First-principles data

DFT-PBE gives ordered Hf<sub>0.5</sub>Zr<sub>0.5</sub>O<sub>2</sub> [#88] (remark: doubtful: it includes the strain energy of another functional's geometry) a relative energy vs. the Pmmn polymorph of -0.52 meV per atom.